Simulation summary

Crystal & Symmetry & System & measured & Method & Remark & Result \\
\hline
LiMnN & P4/nmm, no. 129 & - & - & r2SCAN+rVV10 & - & density 4.17 g/cm³; energy above competing phases 57 meV/atom; cohesive energy 3.87 eV/atom \\
PbMnO3 & P4mm & - & - & r2SCANh & - & volume 12.0 Å³ per atom \\
CeGdAl2O6 & Pmc21 & - & - & PBE & - & magnetic moment 0.60 μB per atom \\
NiSiP & P2$_1$3, no. 198 & - & - & r2SCAN & - & volume 14.0 Å³ per atom \\
yttrium manganese arsenide (YMn2As2) & P-3m1 & - & - & r2SCAN & - & theoretical band gap 0.00 eV \\
potassium auride & Pm$\bar{3}$m, no. 221 & - & - & r2SCAN & - & density 6.48 g/cm³; cohesive energy 2.44 eV/atom; states at Fermi level 0.02 per eV per atom \\
Na$_2$OsTaO$_6$ & C2/m, no. 12 & - & - & r2SCAN & - & largest atomic moment 1.21 μB; magnetisation 0.00 T; size of the spin polarisation at Fermi level 0.0 %; lead of parallel spins over the best other order -175.7 meV per magnetic atom \\
Cs2GdInSe4 & I-42m & - & - & r2SCAN+rVV10 & - & largest atomic moment 7.00 μB; magnetisation 0.30 T; lead of parallel spins over the best other order 0.0 meV per magnetic atom \\
LiFe$_2$Cl$_5$ & I4$_1$/amd, no. 141 & - & - & r2SCAN+U & - & largest atomic moment 3.62 μB; magnetisation 0.00 T; lead of parallel spins over the best other order -5 meV per magnetic atom \\
Yb$_2$Ni$_7$ & R$\bar{3}$m, no. 166 & - & - & PBEsol & - & energy to lift an f electron into the empty bands, in the Hubbard-I limit 5.3 eV \\
CoWCl$_7$ & P4$_2$/mmc, no. 131 & - & - & r2SCAN+rVV10 & - & formation energy -1.04 eV per atom \\
KRu$_2$Sb$_2$ & I4/mmm, no. 139 & - & - & r2SCAN & - & volume 24.9 Å³ per atom \\
MgMnFeF$_6$ & P$\bar{4}$2$_1$m, no. 113 & - & - & r2SCAN+U & - & volume 12.1 Å³ per atom \\
CsAgCdP$_4$ & I$\bar{4}$m2, no. 119 & - & - & HSEsol & - & formation energy -0.17 eV per atom \\
RbMn$_2$CuP$_2$ & I4/mmm, no. 139 & - & - & r2SCAN & - & density 4.19 g/cm³; cohesive energy 3.48 eV/atom \\
lanthanum(III) fluoride & Fm$\bar{3}$m, no. 225 & - & LaF3 (P-3c1): formation enthalpy -405 kcal/mol, or -4.39 eV/atom (298 K) & PBE & - & formation energy -3.96 eV per atom \\
rocksalt neptunium monoantimonide & - & - & - & r2SCAN+rVV10 & - & formation energy -0.88 eV per atom \\
LaY$_3$S$_4$ & I4/mmm, no. 139 & - & - & r2SCAN & - & density 4.98 g/cm³; energy above competing phases 34 meV/atom; cohesive energy 5.79 eV/atom; states at Fermi level 0.47 per eV per atom \\
Ba6PbGe2 & P-62m & - & - & r2SCAN+rVV10 & - & density 5.42 g/cm³; energy above competing phases 46 meV/atom; cohesive energy 3.37 eV/atom; states at Fermi level 0.02 per eV per atom \\
KMnP & P4/nmm, no. 129 & - & - & HSE06 & - & theoretical least direct gap 2.08 eV \\
Na$_8$ZrO$_6$ & R$\bar{3}$, no. 148 & - & - & r2SCAN & - & magnetic moment 0.00 μB per atom \\
RuOF$_3$ & Cc, no. 9 & - & - & a study of an altermagnet's splitting in HSE06 (with r2SCAN's k-mesh correction) & from a coarse k-mesh & mean altermagnetic splitting in HSE06 0.044 eV \\
Ba2Ag2NiO2S2 & I4/mmm & - & - & r2SCAN & - & density 6.38 g/cm³; energy above competing phases 153 meV/atom; cohesive energy 4.37 eV/atom \\
VTcF$_6$ & R$\bar{3}$, no. 148 & - & - & r2SCANh & - & magnetic moment 0.00 μB per atom \\
La-123 (LaBCO) & - & - & - & r2SCAN & - & magnetic moment 0.00 μB per atom \\
CsK$_2$As & Fm$\bar{3}$m, no. 225 & - & - & r2SCAN+rVV10 & - & magnetic moment 0.00 μB per atom \\
Rb4RaU3O12 & Amm2 & no spin & - & r2SCAN+rVV10 & - & bulk modulus 72 GPa \\
NdNiO3 & Pnma & - & ordered moment 0.8 μB (perovskite, for Nd, 0.2 K, small-moment Nd site) & r2SCAN & 4f moments left out & largest atomic moment 0.97 μB; magnetisation 0.21 T; size of the spin polarisation at Fermi level 100 %; lead of parallel spins over the best other order 16 meV per magnetic atom \\
ATH & R3c, no. 161 & - & - & r2SCAN+D4 & - & magnetic moment 0.00 μB per atom \\
LuYBr$_6$ & Amm2, no. 38 & - & - & HSE06 & - & theoretical band gap 3.76 eV \\
BiScS$_3$ & R3c, no. 161 & - & - & r2SCAN & - & magnetic moment 0.00 μB per atom \\
iron gallium fluoride (FeGaF6) & R-3 & - & - & r2SCAN & - & volume 12.1 Å³ per atom \\